According to r²SCAN, against HSE06's band edges, substitutional titanium on the indium site (Ti_In) in InS (Pnnm) has a donor ionization energy of 1.01 eV, an energy of the defect's acceptor level (E_VBM = 0) of 1.83 eV and an energy separation between the deepest defect level and the nearest band edge of 1.01 eV.
At the r²SCAN, against HSE06's band edges level, interstitial sulfur (S_i) in La4Bi2O9 (P1) shows a donor ionization energy of 2.07 eV.
According to r²SCAN, against HSE06's band edges, substitutional antimony on the silicon site (Sb_Si) in Zn2SiO4 (Pbca) has a donor ionization energy of 1.36 eV, an energy of the defect's acceptor level (E_VBM = 0) of 3.46 eV and an energy separation between the deepest defect level and the nearest band edge of 1.36 eV.
At the a hydrogen-like model (on r²SCAN's band mass) level, O on N's site in SrMg2N2 (P-3m1) (remark: a hydrogen-like estimate) shows a donor ionization energy of 0.01 eV and an energy separation between the deepest defect level and the nearest band edge of 0.01 eV.